Computed values

With LAK on r2SCAN geometries, we obtain for an O atom (bonded to 1 In, 1 Ga and 1 Zn; 3.35 Å from the defect) at interstitial H (charge +1; as a hydroxyl; nearest metals In at 2.5 Å, Ga at 2.5 Å, In at 2.6 Å, In at 2.7 Å and Zn at 2.8 Å) in amorphous mixed oxide of indium, gallium and zinc in the atomic proportions 3:1:2 (remark: such values missed their lab check; a learned potential made the glass) a quadrupole coupling C_Q of ¹⁷O of 4.38 MHz.